Simulation summary

With r2SCAN+D3(BJ)-ATM, we obtain for Al substituting for Zn in ScHf2Rh4Zn [R-3m] (1 in 4) a ΔE_sub of -0.64 eV. With DFT (r2SCAN), we obtain for a slab model of the (110) surface of Ni2CuSb (ca. 10 Å thick, outermost copper exchanged for gold) a work function φ of 4.81 eV. Calculations on Cr3Mn4 [I4/mmm] with MEAM (force field) yield a lowest zone-center optical phonon frequency (negative if imaginary) of 104.0 cm^-1. With MACE-MPA-0 (machine-learned potential), we obtain for Sc2TaNbO8 [Immm] (remark: doubtful: the cell and its end members may not have kept one structure) a ΔE_mix vs. Cmmm ScTaO4 and Cmmm ScNbO4 of -0.721 meV atom⁻¹. Calculations on a substitutional gold impurity at the nickel site in Co5NiS8 [F-43m] (site fraction 1/4) with PET-OMat-S (machine-learned potential) yield a ΔE_sub of 1.24 eV. With DFT (PBEsol), we obtain for a (0001) slab of Pt2Au [P-3m1] (d_slab = 20.9 Å) a work function φ of 5.96 eV. With hybrid DFT (HSE06), we obtain for a neutral monovacancy (site 1 of 2) in iridium [C2/m] (supercell size: 27 atoms) an average DOS within approximately ±0.4 eV of the Fermi level of 0.809 states/eV per atom. With hybrid DFT (HSE06), we obtain for a neutral native yttrium interstitial in Y4AlS3 [Cmmm] (32-atom supercell, referenced to the pure elements) (remark: doubtful: it includes the strain energy of another functional's geometry) a formation energy E_f of 4.42 eV. Calculations on a substitutional nickel impurity at the cobalt site in CoAuSn6 [R-3] (site fraction 1/4) with SevenNet-l3i5 (machine-learned potential) yield a ΔE_sub of -0.35 eV. Calculations on a substitutional chlorine impurity at the tellurium site (site 1 of 6) in MgCd4HgTe6 [Cm] (site fraction 1/18) with DFT (r2SCAN) yield a ΔE_sub of 0.30 eV. With hybrid DFT (HSE06), we obtain for a neutral N vacancy (site 3 of 6) in ScIn3Ga2N6 [P3m1] (36-atom cell) (remark: doubtful) a total magnetization of the cell of 1 μB. Calculations on Ba6Pt2Au [P-31m] with DFT (PBEsol) yield an average DOS within approximately ±0.4 eV of the Fermi level of 0.650 states/eV per atom. Calculations on the (110) surface of NiTaO4 [I41md] (9.3 Å film) with DFT (r2SCAN) yield an E_vac − E_CBM of 7.14 eV. Calculations on a substitutional gallium impurity at the arsenic site in Hf4IrAs [P4/mcc] (site fraction 1/4) with r2SCAN+SOC (remark: doubtful: it includes the strain energy of another functional's geometry) yield a ΔE_sub of 0.90 eV. With r2SCAN+SOC, we obtain for HfTa3WC5 [I4mm] an average DOS within approximately ±0.2 eV of the Fermi level of 0.315 states/eV per atom. With rVV10, we obtain for the (11-20) surface of Al5PAsSb3 [R3m] (8.4 Å film) an E_vac − E_CBM of 4.23 eV.